DFT results

MgSn₃S₂Se₂ [R3m, No. 160] by r2SCAN meta-GGA => density 5.084 g/cm3, average nearest-neighbor distance 2.810 angstrom, length of lattice vector a 4.081 angstrom, cell length c 40.94 angstrom, average Sn-site bond length (6 nearest neighbors) 2.965 angstrom
Ba3Sc2ZrSO8 [C2/m] by r2SCAN meta-GGA => density 5.314 g/cm3, average nearest-neighbor distance 2.245 angstrom, length of lattice vector a 10.35 angstrom, b-axis length 5.950 angstrom, cell length c 7.657 angstrom, β (conventional cell) 93.56 °
LaY3PSbBi2 [Pm] by r2SCAN meta-GGA => density 6.725 g/cm3, average nearest-neighbor distance 3.030 angstrom, length of lattice vector a 7.631 angstrom, b-axis length 4.375 angstrom, cell length c 7.660 angstrom, β (conventional cell) 109.5 °
Na₂AlH₅ [P4/mmm, No. 123] by HSE06 hybrid DFT => density 1.332 g/cm3, average nearest-neighbor distance 1.927 angstrom, length of lattice vector a 5.352 angstrom, cell length c 3.394 angstrom, average Na-site bond length (10 nearest neighbors) 2.573 angstrom
ScLuTe₃ [Cmc2₁, No. 36] by r²SCAN+D3(BJ) => density 6.283 g/cm3, average nearest-neighbor distance 2.892 angstrom, length of lattice vector a 4.210 angstrom, b-axis length 20.83 angstrom, cell length c 7.268 angstrom, average Lu-site bond length (4 nearest neighbors) 2.954 angstrom
CoSi2Al6 [P-62m] by r2SCAN meta-GGA => density 3.378 g/cm3, average nearest-neighbor distance 2.458 angstrom, length of lattice vector a 6.536 angstrom, cell length c 3.680 angstrom, average Si-site bond length (9 nearest neighbors) 2.681 angstrom
HfOSe [P4/nmm, No. 129] by r2SCAN meta-GGA => density 10.33 g/cm3, average nearest-neighbor distance 2.402 angstrom, length of lattice vector a 3.619 angstrom, cell length c 6.713 angstrom, average Se-site bond length (13 nearest neighbors) 3.009 angstrom
ZrZnSn [P6₃/mmc, No. 194] by r2SCAN meta-GGA => density 7.762 g/cm3, average nearest-neighbor distance 2.796 angstrom, length of lattice vector a 4.578 angstrom, cell length c 6.489 angstrom, average Zn-site bond length (7 nearest neighbors) 2.905 angstrom